Calculated properties

We ran BLYP on ordered Ba0.5Ca0.5TiO3 in Fm-3m, No. 225 (constrained to the BaSrTi2O6 lattice) and found that its conduction-band effective mass is 0.57 m_e. When SrGa2Se4 (strontium selenogallate) in Cccm, No. 66 is calculated with r²SCAN, the conduction-band effective mass is 0.37 m_e.